First-principles data

Formula; Symmetry; Case; Method; Density of states within about 0.2 eV of the Fermi level [states/eV per atom]
Hf2PdGe2 (hafnium palladium germanide); P4/mbm; (1 0 0) surface plane, 13.1 Å film; optB88-vdW; 0.556
intermetallic NiCu2Sn4; C2/m; (0 1 0) surface plane, 10.3 Å film; LDA; 0.411